Q: What does r2SCAN+rVV10 give for a free-standing (011) slab of polar orthorhombic (Pca21) Hf0.5Zr0.5O2 with 12 cation layers (polar axis c, Hf and Zr in alternate planes, with 3 H2O taken up on each face and 1 × (H⁺ taken off on the positive face and H⁺ added on the negative face) per 37 Å² cell) (remark: not checked against measurements)?
A: The surface stress f along the 5.25 Å cell axis (f > 0 for tension) is -0.34 N/m, the surface stress σs perpendicular to the 5.25 Å cell vector (negative if compressive) is 1.04 N/m and the magnitude of the surface shear stress along the 5.25 Å cell edge is 0.06 N/m.

Q: What does r2SCAN+rVV10 give for a freestanding HfO2 membrane with (110) faces and 8 cation layers, derived from the monoclinic P21/c polymorph (with 1 NH3 taken up on each face per 38 Å² cell) (remark: not checked against measurements)?
A: The surface stress f along the 5.25 Å cell axis (f > 0 for tension) is -2.33 N/m, the surface stress σs perpendicular to the 5.25 Å cell vector (negative if compressive) is 0.78 N/m and the magnitude of the surface shear stress along the 5.25 Å cell edge is 0.10 N/m.